Calculated properties

TaCoB [P-62m], no spin / DFT-r2SCAN / volume 10.7 Å³/atom
ORhSe [No. 62] / r2SCAN+rVV10 / volume 15.2 Å³/atom